{"compound": "amorphous In-Ga-O with In:Ga = 2:1", "system": "In atom (bonded to 5 O; to 6 O without the defect; 2.61 Å from the defect) at an O vacancy holding two H (charge +2; as one H on metal and a hydroxyl; the missing O was bonded to 1 In and 2 Ga; nearest metals Ga at 1.8 Å, Ga at 2.0 Å, In at 2.6 Å, In at 3.3 Å and In at 3.3 Å)", "method": "DFT (r2SCAN)", "remark": "not checked against measurements; a learned potential made the glass; includes a lasting rearrangement of the glass; without the cell's charged background, about 0.2 eV higher per unit of positive charge; with the core hole its sign may differ", "initial-state indium 1s core-electron binding energy minus its mean value in the film without defects [eV]": 0.51, "change in the atom's initial-state In 1s binding energy on introducing the defect [eV]": 0.15}
{"compound": "amorphous In-Zn-O with In:Zn = 5:1", "system": "In atom (bonded to 5 O; 3.82 Å from the defect) at interstitial H (charge +1; as a hydroxyl; nearest metals In at 2.6 Å, In at 2.7 Å, In at 2.8 Å, In at 2.9 Å and In at 3.1 Å)", "method": "DFT (r2SCAN)", "remark": "not checked against measurements; a learned potential made the glass; without the cell's charged background, about 0.2 eV higher per unit of positive charge; with the core hole its sign may differ", "initial-state indium 1s core-electron binding energy minus its mean value in the film without defects [eV]": -0.23, "change in the atom's initial-state In 1s binding energy on introducing the defect [eV]": -0.01}
{"compound": "amorphous In-Zn-O with In:Zn = 2:1", "system": "In atom (bonded to 6 O; 3.95 Å from the defect) at an O vacancy holding one H (charge -1; as H on metal; the missing O was bonded to 3 In; nearest metals In at 1.7 Å, In at 1.9 Å, In at 2.2 Å, In at 3.3 Å and In at 3.7 Å)", "method": "DFT (r2SCAN)", "remark": "not checked against measurements; a learned potential made the glass; it may ionize in a larger cell; metals trap two of the electrons, and in HSE06 such forms are almost never as stable as charge +1; without the cell's charged background, about 0.2 eV higher per unit of positive charge; with the core hole its sign may differ", "initial-state indium 1s core-electron binding energy minus its mean value in the film without defects [eV]": -0.15, "change in the atom's initial-state In 1s binding energy on introducing the defect [eV]": 0.02}